First-principles data

compound, symmetry, case, measured, functional, result
cubic Al, "P4_132, No. 213", "(001)-oriented surface, film 5.2 angstroms in thickness", "Al (fcc, Fm-3m): work function 4.41 eV ((001) face)", PBEsol, work function 4.33 eV
MgZnTe2, Fdd2, -, -, PBEsol, volume 30.6 Å³ per atom